{"compound": "C3H7PO2", "space_group": "P-1", "system": "at 1 GPa", "method": "AK13", "electron effective mass [m_0]": 4.18}
{"compound": "Mg2InSbN4", "space_group": "Pmn2_1, orthorhombic", "method": "GGA-PBEsol", "electron effective mass [m_0]": 0.14}
{"compound": "Rb2ZnF2I2", "space_group": "I4/mmm, tetragonal", "method": "PBEsol+D3(BJ)", "electron effective mass [m_0]": 0.38}
{"compound": "Pb3CdSeTe3", "space_group": "Cm, monoclinic", "system": "+3% biaxial (001) strain at constant perpendicular cell length", "method": "GGA-PBEsol", "electron effective mass [m_0]": 0.17}
{"compound": "ordered AlP0.4As0.2Sb0.4", "space_group": "I-4m2, tetragonal", "method": "r²SCAN", "electron effective mass [m_0]": 0.34}
{"compound": "K3BiAs6Se12", "space_group": "P-3, trigonal", "system": "+2% axial strain in the [1-100] direction", "method": "GGA-PBEsol", "electron effective mass [m_0]": 0.30}
{"compound": "Mg3Nb2O8", "space_group": "C2/m", "method": "r²SCAN", "electron effective mass [m_0]": 2.43}
{"compound": "AcCuF6", "space_group": "R-3m", "method": "TASK", "remark": "not the ground state; doubtful", "electron effective mass [m_0]": 1.59}
{"compound": "NaAgTlPO4", "space_group": "I-4, tetragonal", "system": "with the lattice vectors of KNaTlPO4", "method": "WC", "electron effective mass [m_0]": 0.64}
{"compound": "ordered In0.8Al0.2P0.6As0.4", "space_group": "I-4m2, tetragonal", "method": "r²SCAN", "electron effective mass [m_0]": 0.08}
{"compound": "GeH2I2", "space_group": "C2/m, monoclinic", "method": "r2SCAN+rVV10", "electron effective mass [m_0]": 0.34}
{"compound": "Ge2H4O2SSe", "space_group": "Pc", "system": "at 4 GPa", "method": "HSE06+D3", "electron effective mass [m_0]": 0.62}
{"compound": "C2N2O6S2", "space_group": "C2/c", "system": "at 1.5 GPa", "method": "LDA", "electron effective mass [m_0]": 3.24}
{"compound": "Ga3Al2As4Sb", "space_group": "Cm", "method": "r²SCAN", "electron effective mass [m_0]": 0.08}
{"compound": "Al4InGaP4As2", "space_group": "Cm, monoclinic", "system": "+3% axial strain in the [001] direction", "method": "GGA-PBEsol", "electron effective mass [m_0]": 0.34}
{"compound": "SrSbAsO6", "space_group": "P312", "method": "WC", "electron effective mass [m_0]": 0.42}